| crystal | symmetry | case | method | remark | density of states within about 0.4 eV of the Fermi energy [states/eV per atom] |
|---|---|---|---|---|---|
| ZrRuP | P31m | Sb substituting for P (next to 3 Ru and 6 Zr), 1 in 9 | LAK | doubtful: the average over energy may be far from the value at the Fermi level itself, and can even change the other way | 0.447 |
| fcc Au | - | substitutional sodium (Na_Au), substituted fraction x = 1/27 | GGA-PBEsol | doubtful | 0.281 |